DFT results

Sn₄Cu₃Au (space group P2/m, monoclinic) / RPBE / formation energy per atom -0.05 eV atom⁻¹